Simulation summary

Compound; Space group; Theory; Remark; Result
rhombohedral ZnLi4N2; R-3m; PBEsol; -; "elastic constant C13 27.66 GPa; elastic constant C33 229.5 GPa; elastic constant C44 38.73 GPa; Poisson's ratio (Hill average) 0.224; longitudinal speed of sound in a polycrystal 6.841 km/s; transverse speed of sound in a polycrystal 4.082 km/s"
rhombohedral InTi2N; R3m; rSCAN; -; volume 14.3 Å³/atom
cubic GaBa3O; Pm-3m; HSE06; doubtful: it includes the strain energy of another functional's geometry; energy of formation -1.20 eV/atom
hexagonal Al3Ni2Y; P6/mmm; PBEsol+DMFT; -; "largest lasting moment of a d shell in the paramagnet 0.047 μB; largest instantaneous moment of a d shell 0.971 μB; mass enhancement of the quasiparticles 1.136"